Formula; Symmetry; Case; Functional; Result
NaBiSn₂O₆; No. 99; under 4.5 GPa; DFT (r2SCAN); calculated direct band gap 3.105 eV
Mg₂Sn₃O₅; No. 119; -; PBE+D3(BJ); average volume per atom 16.8 Å^3/atom